Calculated properties

Formula	Symmetry	Case	Functional	Remark	Result
α-cristobalite SiO2(101) with a single-silanol density of 4.9 nm⁻²	-	band of the torsion of OH bonded to Si (mixed with the bend of HfH bonded to five C, N and O; the lower in wavenumber of 2 such; one mode per cell) at the reacting site after the step O-Hf(C5H5)(NMe2)2* → O-HfH(C5H5)(NMe2)* + MeN=CH2 (earlier: HfCp(NMe2)3 binds at O-H and loses NMe2 as HNMe2), supercell cross-section 1.6 nm²	r²SCAN+rVV10	the product may have lower forms; less sure, as it couples to atoms that were held	fraction of the band's vibrational character from the assigned motion 75 %
P42/nmc-phase HfO2 whose cation sites are 6.25% Ba and whose O sites are 3.12% vacant, the vacancies compensating the dopant	-	in-plane lattice fixed to the polar phase's (001) plane at +2% biaxial strain, most stable orientation of this phase, one Hf30Ba2O62 special quasirandom structure	r²SCAN+rVV10	this method missed its lab check; the tetragonal cell is distorted, and is tetragonal only on average	mean strain-clamped static permittivity, electronic plus ionic 27.6; ε⊥ at constant strain (4-fold axis in-plane) 31.9; lowest principal static dielectric constant at constant strain 21.6; intermediate principal value of the clamped static dielectric tensor 28.7; highest principal component of the static clamped-strain permittivity 32.4
t-Hf0.5Zr0.5O2 (001) slab in vacuum (P42/nmc, 5 cation layers)	-	3.6 x 3.6 x 5.2 Å reference cell for hkl, interleaved Hf and Zr planes, uncovered surfaces	r²SCAN+rVV10	not checked against measurements; the k-mesh can miss a band edge	average ionization potential of the two surfaces 7.62 eV; EA (average of both surfaces) 3.54 eV; calculated bandgap (counting any surface states) 4.07 eV
Ir(C2H4)2(acac)* on Ir(111)	-	acac: acetylacetonate	r²SCAN+rVV10//rev-vdW-DF2	the same calculation in rev-vdW-DF2 missed its lab check on binding energies	Gibbs adsorption energy within the harmonic approximation at 200 °C and 10 Pa -1.48 eV; Gibbs adsorption energy within the harmonic approximation at 300 °C and 10 Pa -1.15 eV; Gibbs adsorption energy within the harmonic approximation at 400 °C and 10 Pa -0.83 eV
(10-10) surface of fluorinated wurtzite-type ZnO, 11.9 F atoms/nm²	-	reaction Zn* + F* + Hacac(g) → Zn(acac)* + HF(g) at a top Zn atom (originally bonded to 4 F and 1 O), 1.34 nm^2 surface supercell	RPBE//r²SCAN+rVV10	not checked against measurements; the surface is metastable, as it has a lower form	ΔE_rxn for the ligand-uptake step 0.80 eV
monoclinic HfO2	P21/c	interstitial Hf, charge +1, spin 1/2, about C1 symmetry, nucleus: Hf with 7 O at 2.04 to 2.25 Å, 5.26 Å from the atom with the most spin	r²SCAN on HSE06 geometries	hardly checked against measurements for such a metal; the orbital term is left out, and may be large; the isotropic part lacks core polarization	isotropic hyperfine coupling constant of ¹⁷⁷Hf 13.1 MHz; axial hyperfine constant b of hafnium-177 with A∥ = a + 2b 0.46 MHz
Ge (germanium)	#227	S_Ge at the (111) extrinsic stacking fault, charge state 0	HSE06 on r²SCAN geometries (VASP)	not checked against measurements; the reference site may not be converged; a lower structure may be missing	segregation energy at the site closest to the fault plane (negative = bound) -0.174 eV; segregation energy at the lowest-energy site near the fault (negative = bound) -0.363 eV
W/F/W sandwich with bcc (110) leads and an F coverage of 3.5 atoms/nm²	-	layers listed bottom to top, close-packed directions aligned	r2SCAN	this method missed its lab check; an idealized interface; the parted faces rebuild	smallest work of separation among the possible fracture planes 4.67 J/m^2
cerium-doped Hf0.5Zr0.5O2, antipolar orthorhombic phase (Pbca), dopant concentration 6.25% of cation sites	-	in-plane lattice fixed to the polar phase's (111) plane at +1% biaxial strain, most stable orientation of this phase, one Hf15Zr15Ce2O64 special quasirandom structure	r²SCAN+rVV10	-	ECN(O) 3.4; average first-shell bond length of O 2.156 Å
free pair of neutral aluminum and calcium atoms	-	lowest state found, repulsive part of V(R), classical collision of moving Ca with stationary Al, lab-frame projectile energy	scalar-relativistic r²SCAN	not checked against measurements	nuclear stopping cross-section εn at an incident energy of 249 eV 399 eV Å²; nuclear stopping cross-section εn at an incident energy of 746 eV 626 eV Å²; nuclear stopping cross-section εn at an incident energy of 2485 eV 904 eV Å²; nuclear stopping cross-section εn at an incident energy of 7456 eV 1170 eV Å²
solution-phase equilibrium C3H3N2⁻ + [Pt(H2O)4]²⁺ ⇌ [Pt(C3H4N2)(OH)(H2O)2]⁺ + H2O (solvent: water)	-	ligand, in any protonation state: pyrazole	ωB97M-V/SMD//B3LYP-D4 with no outer waters	this method missed its lab check; the method's mean absolute error on like measurements is 8.1 log units	log10 of the stability constant at 25 °C 33.5; ΔrG⦵(25 °C) -191.3 kJ mol⁻¹
3C-SiC crystal (F-43m) with 1.5×10²¹ nitrogen atoms per cubic centimeter incorporated on 3.12% of its carbon sites	-	periodically repeated neutral dopants, lattice constants fixed at the undoped r2SCAN values, no SOC	r2SCAN	the same calculation in HSE06 missed its lab check	calculated doping-induced change in the separation of the host-like conduction and valence band edges 0.010 eV
polar orthorhombic (Pca21) ZrO2 with Sr on 3.12% of the cation sites and compensating vacancies on 1.56% of the O sites	-	clamped to the polar phase's (111) plane at 0% biaxial strain, in its own lowest orientation, one quasi-random Zr31SrO63 cell	r²SCAN+rVV10	not checked against measurements	energy relative to the polar orthorhombic Pca2_1 film 0.0 meV per formula unit
amorphous InGaZnO4	-	O atom (bonded to 2 In and 1 Ga; to 3 In and 1 Ga without the defect; 2.91 Å from the defect) at interstitial H (charge -1; as a hydroxyl; nearest metals Zn at 2.4 Å, Ga at 2.6 Å, In at 2.6 Å, In at 2.9 Å and Zn at 3.2 Å)	LAK on r²SCAN geometries	such values missed their lab check; a learned potential made the glass; it may ionize in a larger cell; metals trap two of the electrons, and in HSE06 such forms are almost never as stable as charge +1; includes a lasting rearrangement of the glass	oxygen-17 quadrupolar coupling C_Q 4.01 MHz
Si(111), with one H on each top Si atom	-	reaction Si-H* + AlCl3 → Si-AlCl2* + HCl (ligand exchange on a hydrogen-ended surface), 1.15 nm² cell	transition-state theory on HSE06-D3(BJ)//r²SCAN+rVV10 with a CCSD(T) cluster correction	not checked against measurements	log_10 k(300 °C) for barrier crossing by the adsorbed reactant (k in s⁻¹) -2.5; log_10 k(400 °C) for barrier crossing by the adsorbed reactant (k in s⁻¹) -0.2
an O vacancy near the interface of amorphous SiO2 on amorphous InGaZnO4 (model 2)	-	4.4 Å into the amorphous InGaZnO4 from interface 2, at a site bonded to 1 Ga + 1 In + 1 Zn	HSE06	one site in one model; one charge is only metastable; the defect moves or rebonds away from this site; a nearby site is lower; a lower state of another sort isn't counted; not converged with the cell's size; a lower structure may be missing; this method missed its lab check; includes rebonding	unrelaxed trap level (+1 → +2, initial-state geometry) above the valence band top of amorphous InGaZnO4 1.63 eV; offset ΔQ of the potential energy minima in the configuration coordinate diagram, +2/+1 28.2 amu^½ Å
fcc lithium	-	structure optimized with r2SCAN	LAK	-	vF (Fermi-surface average) 9.67 ×10⁵ m/s
amorphous In-Ga oxide (In:Ga = 1:2)	-	O atom (bonded to 3 Ga; to 1 In and 2 Ga without the defect; 3.06 Å from the defect) at an O vacancy (charge 0; the missing O was bonded to 1 In and 2 Ga; nearest metals Ga at 1.6 Å, Ga at 1.8 Å, In at 2.2 Å, Ga at 3.2 Å and Ga at 3.5 Å)	r2SCAN	such values missed their lab check; a learned potential made the glass	oxygen-17 quadrupolar coupling C_Q 5.45 MHz; quadrupole asymmetry parameter η 0.66
a-Si3N4 with 4.3 NH2/nm² and 4.3 NH/nm²	-	bis(ethylcyclopentadienyl)ruthenium adsorbed on a full inhibitor layer of 1,2,4-triazole (bound by triazole + NH2* → C2H2N3* + NH3; 3.4 per nm²), surface cell area 1.16 nm², p = 10 Pa	transition-state theory on rev-vdW-DF2//r²SCAN+rVV10	not checked against measurements; one patch of a glass that a learned potential made; the slab has a lower form; with estimated vibrations	log10 θeq of the intact molecule at 250 °C, neglecting reactions -7.5
Cu	Fm-3m	adsorbed atomic Se on the (111) surface, unreconstructed, with the B step (close-packed, with a triangular microfacet), on the vicinal (332) surface with terraces 11.7 Å wide, one Se per 7.6 Å of step, with Se at the step, bonded to 1 Cu of the step's edge, 1 Cu of the terrace and 2 Cu of the step's foot	PBEsol	-	vertical distance above the unrelaxed step edge -0.05 Å; lateral distance from the unrelaxed step edge (positive towards the lower terrace) 2.04 Å; shortest Se-Cu interatomic distance 2.27 Å
uncovered (111) face of rhodium	-	C atom (bonded to 2 H, O and C) of intact adsorbed EtOH, adsorbate coverage of 1.01 per nm²	PBEsol ΔSCF on r²SCAN+rVV10 geometries	-	carbon 1s electron binding energy below the Fermi level after calibration against a single experimental peak 286.03 eV
gas-phase dissociative ionization e⁻ + SnMe3(dmp) → SnMe3⁺ + dmp + 2 e⁻	-	dmp: 3-dimethylaminopropyl	ωB97M-V//ωB97X-D3(BJ)	not checked against measurements	reaction threshold energy from thermochemistry at 0 K 9.25 eV
the gas-phase ion-pair formation e⁻ + COBr2 → COBr⁺ + Br⁻ + e⁻	-	-	r²SCAN-D4//ωB97X-D3(BJ)	not checked against measurements	reaction threshold energy from thermochemistry at 0 K 7.58 eV
the reaction RhH(PF3)4(g) + 1/3 Si3H8(g) → RhSi(s) + 4 PF3(g) + 11/6 H2(g)	-	-	CCSD(T) with measured sublimation enthalpies and rev-vdW-DF2's formation energy of the solid	-	reaction enthalpy at 298 K -0.08 eV
wurtzite GaN	-	Tc on Ga's site, net spin 2 μB at charge +2 and 1 μB at charge +1	DD-r²SCAN + one-dimensional multiphonon theory with HSE06 coupling	other routes probably dominate; depends on where the coupling is taken; such values missed their lab check badly, and real capture can be far faster	electron capture cross-section σn at 300 K via direct multiphonon emission, defect charge q = +2 before capture 6.9e-21 cm²
amorphous Al2O3 with 7.2 OH groups/nm²	-	C atom (bonded to 2 O and C) of intact adsorbed EtCOOH, adsorbate coverage of 0.90 per nm²	r²SCAN ΔSCF on r²SCAN+rVV10 geometries	one small patch, and a learned potential made the glass; the surface is metastable, as it has a lower form; less sure, as electrons probably drifted into a level that the hole pulls down	EB(C 1s) (adsorbate-free surface E_vac = 0, calibrated to one experimental line) 294.98 eV
hydroxylated anatase TiO2(001) surface with 4.7 terminal OH per square nanometre	-	etch step HF(g) → F (on 1 Ti) + H (on 1 O) (HF splitting its H-F bond, starting over Ti and O), 1.28 nm^2 surface supercell	r²SCAN+rVV10	-	Bader charge on the reacting Ti atom in the transition state 2.37 e; Bader charge on the reacting O atom in the transition state -1.19 e; Bader charge on the reacting F atom in the transition state -0.72 e; Bader charge on the reacting H atom in the transition state 0.68 e
CH3C(CH)CHC(CH)CH3* + O* → CH3C(C)CHC(CH)CH3* + OH* on Ru(10-15)	-	-	RPBE//rev-vdW-DF2	-	barrier height from the separately adsorbed reactants 1.15 eV
gas-phase reaction HfCpCl3 + C6H5OH → Hf(OC6H5)CpCl2 + HCl	-	second reactant: a molecular model of a phenolic hydroxyl; surface modeled: an oxidised carbon mask, or a resist	PBE0-D3(BJ)//ωB97X-D3(BJ)	not checked against measurements	activation enthalpy ΔH‡ at 298 K for the singlet pathway from isolated reactants 18.2 kJ mol⁻¹
interstitial H near the interface of amorphous HfO2 on amorphous InGaZn4O7	-	5.8 Å into the amorphous HfO2 from interface 2, bonded to 1 O at charge +1, bonded to 2 Hf at charge -1, Fermi level at the VBM of amorphous InGaZn4O7, against H2 molecules	HISS	one site in one model; not checked against measurements	formation energy of the defect with charge q = 0 2.48 eV; formation energy of the defect with charge q = -1 5.14 eV
corundum-type gallium oxide	-	Na substitutional on Ga (Na_Ga)	r2SCAN	-	minimum Na–O interatomic distance in charge state +2 2.04 Å; Δr(Na) from the lattice site, q = +2 0.23 Å; minimum Na–O interatomic distance in charge state -1 2.09 Å; Δr(Na) from the lattice site, q = -1 0.10 Å; minimum Na–O interatomic distance in charge state -2 2.09 Å; Δr(Na) from the lattice site, q = -2 0.07 Å
unimolecular decomposition of InI3(g) to InI2(g) and I(g)	-	-	r²SCAN-D4//ωB97X-D3(BJ)	not checked against measurements	bond dissociation energy D_0 2.49 eV